Within PBEsol ΔSCF on HSE06 geometries, a Hf atom (bonded to 6 O at 1.99 to 2.23 Å; 0.4 Å into the amorphous SiO2 from the SiO2/HfO2 interface nearest the channel's lower face) in a stack of Al-doped HfO2/SiO2 on Si(001) (remark: atoms' shifts narrowly missed their lab check; one small model of the interface; a final state kept from drawing electrons into an empty level; the frozen core made Hf's shifts 21% too large in test molecules; includes this model's interface dipole) is found to have a core-level shift (CLS) of Hf 4f from its mean binding energy at interior sites of the amorphous HfO₂ of 0.14 eV, an initial-state contribution to the Hf 4f core-level shift relative to the mean line inside the amorphous HfO₂ of -0.08 eV and a Hf 4f final-state shift vs. the mean BE inside the a-HfO₂ layer of 0.22 eV.

Within LAK ΔSCF on r²SCAN geometries, a Hf atom (bonded to 7 O at 2.01 to 2.23 Å; 3.4 Å from the defect's centre; 3.7 Å into the monoclinic HfO2(010) from the electrode's outer plane) at La on Hf's site (3.0 Å into the monoclinic HfO2(010) from the electrode's outer plane) in a stack of monoclinic HfO2(010) between TiN(001) electrodes with 7.5 more O per nm² (remark: atoms' shifts narrowly missed their lab check; one small model of the interface; includes a wider rearrangement of the stack; the frozen core made Hf's shifts 21% too large in test molecules) is found to have a Hf 4f core-level shift (CLS) referenced to the same atom in the defect-free cell of -0.70 eV.

Within PBEsol ΔSCF on HSE06 geometries, a Hf atom (bonded to 5 O at 1.94 to 2.32 Å and 1 Zr at 3.38 Å; 1.8 Å from the defect's centre; 1.5 Å into the orthorhombic Hf0.5Zr0.5O2 from the interface) at an O vacancy (charge -2; 1.8 Å into the orthorhombic Hf0.5Zr0.5O2 from the interface) in a stack of orthorhombic Hf0.5Zr0.5O2(100) on amorphous SiO2 (remark: atoms' shifts narrowly missed their lab check; one small model of the interface; the alloy is an ordered stand-in; the frozen core made Hf's shifts 21% too large in test molecules) is found to have a core-level Hf 4f binding-energy shift (relative to the mean line inside the orthorhombic Hf0.5Zr0.5O2 without the defect) of -1.65 eV, an initial-state part of the Hf 4f shift (relative to the mean line inside the orthorhombic Hf0.5Zr0.5O2 without the defect) of -1.00 eV and a final-state relaxation contribution to the Hf 4f binding energy shift relative to the average for atoms inside pristine orthorhombic Hf₀.₅Zr₀.₅O₂ of -0.65 eV.

The V_O-N_O complex in HfSiO₄ (I4₁/amd) (charge +1, atom: Hf with 6 O at 2.03 to 2.27 Å and 1 N at 2.15 Å, 2.2 Å from the defect) was studied in PBEsol ΔSCF on r²SCAN geometries (remark: such values missed their lab check, which had only other elements; the frozen core may make Hf's shifts 10 to 20% too large), where its ΔEB(Hf 4f) relative to the perfect crystal equals 0.02 eV.

A Hf atom (bonded to 6 O at 1.90 to 2.28 Å; 2.0 Å from the defect's centre; 0.4 Å into the amorphous HfO2 from the interface) at an O vacancy (charge +2; 0.5 Å into the amorphous Al2O3 from the interface) in a stack of HfO₂ on Al₂O₃ (both amorphous) was studied in PBEsol ΔSCF on HSE06 geometries (remark: atoms' shifts narrowly missed their lab check; one small model of the interface; includes a wider rearrangement of the stack; the frozen core made Hf's shifts 21% too large in test molecules), where its Hf 4f core-level shift (CLS) referenced to the same atom in the defect-free cell equals -0.01 eV, its Hf 4f initial-state shift referenced to the same atom without the defect equals -0.06 eV and its screening part of the defect-induced Hf 4f core-level shift (same atom, with vs. without the defect) equals 0.05 eV.

The Si_Hf-F_O complex in ordered Hf₀.₅Zr₀.₅O₂ (Pc) (polar orthorhombic phase, Hf and Zr in alternate (001) planes, charge +1, on the O site with 2 Hf at 2.04 to 2.13 Å and 1 Zr at 2.17 Å, atom: Hf with 1 F at 2.07 Å and 6 O at 2.10 to 2.22 Å, 2.1 Å from the defect) was studied in HSE06 ΔSCF on r²SCAN geometries (remark: such values missed their lab check, which had only other elements; the frozen core may make Hf's shifts 10 to 20% too large), where its ΔEB(Hf 4f) relative to the perfect crystal equals 0.39 eV.

Within PBEsol ΔSCF on r²SCAN geometries, C on O's site next to interstitial H in monoclinic HfO2 (P21/c) (charge -1, on the O site with 4 Hf at 2.14 to 2.25 Å, atom: Hf with 6 O at 2.05 to 2.33 Å, 1 C at 2.17 Å and 1 H at 2.17 Å, 2.2 Å from the defect) (remark: such values missed their lab check, which had only other elements; the frozen core may make Hf's shifts 10 to 20% too large) is found to have a ΔEB(Hf 4f) relative to the perfect crystal of -0.81 eV.

Within PBEsol ΔSCF on HSE06 geometries, a Hf atom (bonded to 8 O at 2.10 to 2.38 Å; 5.0 Å into the amorphous HfO2 from the interface) in a stack of Ge(001)–HfO₂ interface (remark: atoms' shifts narrowly missed their lab check; one small model of the interface; the frozen core made Hf's shifts 21% too large in test molecules) is found to have a core-level shift (CLS) of Hf 4f from its mean binding energy at interior sites of the amorphous HfO₂ of 0.34 eV, an initial-state contribution to the Hf 4f core-level shift relative to the mean line inside the amorphous HfO₂ of 0.42 eV and a Hf 4f final-state shift vs. the mean BE inside the a-HfO₂ layer of -0.08 eV.